Formula, Space group, Functional, Total magnetic moment per atom [Bohr magnetons per atom]
CuBaP, "P6₃/mmc, #194", DFT-r2SCAN, 0.00
MnSn4, I4/mmm, r2SCAN+rVV10, 0.70